Within r2SCAN+SOC, S3SeSnZn2 (space group Cm) is found to have a ΔE_f of -0.72 eV per atom.
CaSn2Bi (space group P4/mmm) was studied in RPA@r2SCAN, where its ΔE_f equals -0.34 eV per atom.
Within PBEsol, AlTiZr2 (space group P4/mmm) is found to have a ΔE_f of -0.20 eV per atom.
Within PBEsol, I4Rb2Se (space group I4/mmm) is found to have a ΔE_f of -1.03 eV per atom.
ZrTi3Au4 (space group P4mm) was studied in r2SCAN, where its ΔE_f equals -0.49 eV per atom.
Within r2SCAN, Cd3S2Se (space group C2/c) is found to have a ΔE_f of -0.71 eV per atom.
Ce2Co2GeSi5 (space group Amm2) was studied in HSE06, where its ΔE_f equals -0.61 eV per atom.
As4B5In2P3 (space group R3m) was studied in PBEsol, where its ΔE_f equals 0.10 eV per atom.
Within r2SCAN, B2 CoGa is found to have a ΔE_f of -0.18 eV per atom. As measured, it has a formation enthalpy of -71 kJ/mol (B2).
Within LDA, Al2Pt4YZr (space group P-6m2) (remark: doubtful: it includes the strain energy of another functional's geometry) is found to have a ΔE_f of -1.16 eV per atom.
Mg3PBrI2 (space group Pm) was studied in r2SCAN, where its ΔE_f equals -1.19 eV per atom.
Within r2SCAN+D3(BJ), NTaTe (space group R-3m) is found to have a ΔE_f of -0.90 eV per atom.